Simulation summary

N solute at the fcc Ir Σ3 (111)[1-10] STGB (coherent twin), interstitial, 3.12 solute atoms/nm² by PBEsol + Landauer transport (remark: the same calculation in r2SCAN missed its lab check on pure metals' clean boundaries; may not be converged) -> specific resistance added to the clean boundary's 0.218 fΩ m², specific resistance 0.315 fΩ m², mean electron reflection probability 37.6 %, Landauer conductance per area 1.194 ×10¹⁵ S/m²
Ag at the Σ9 (114)[1-10] symmetric tilt grain boundary in fcc Cu, replacing Cu, 3.69 solute atoms per nm² by PBEsol + Landauer transport (remark: the same calculation in r2SCAN missed its lab check on pure metals' clean boundaries; a lower structure may exist; may not be converged) -> specific resistance added to the clean boundary's 0.015 fΩ m², specific resistance 0.133 fΩ m², mean electron reflection probability 13.1 %, Landauer conductance per area 0.9869 ×10¹⁵ S/m²